TiV<sub>2</sub>NbO<sub>8</sub> [Cmmm, orthorhombic] by PBE -> near-Fermi-level density of states (DOS, window half-width ≈ 0.4 eV) 0.421 states/eV per atom, spin polarization near the Fermi level 91.28 %, highest spin magnetic moment among all atomic sites 1.500 μB